delafossite-type NbCuN2 by HSE06 with spin-orbit coupling where it matters, at 300 K → density-of-states mass of the electrons in HSE06 1.04 mₑ
monoclinic MoNb2Ti3 (space group P21/m, no. 11), (211)-oriented surface by r2SCAN → work function 4.49 eV
hexagonal InNi3 by r2SCAN → net moment 0.00 μB/atom
MAB phase AlMn2B2, (010)-oriented surface by r2SCAN (remark: on (010), next to Mn) → barrier to splitting gaseous CH4 in r2SCAN 1.209 eV, energy of CH4's fragments side by side in r2SCAN 0.84 eV, transition-state energy for splitting CH4 in r2SCAN 1.21 eV
tetragonal Ir5MnMg2B2 (space group P4/mbm, no. 127) by r2SCAN → density 13.96 g/cm³, energy above competing phases -31 meV/atom, cohesive energy 5.99 eV/atom, states at Fermi level 0.28 per eV per atom
orthorhombic GaTmBa2Se5 (space group Cmc21, no. 36) by r2SCAN (remark: 4f moments left out) → net moment 0.00 μB/atom
xenotime-type ScAsO4 by G0W0 with spin-orbit coupling → calculated band gap 6.88 eV
rhombohedral AlZnAsSe (space group R3m, no. 160) by r2SCAN → electronic permittivity by r2SCAN 7.33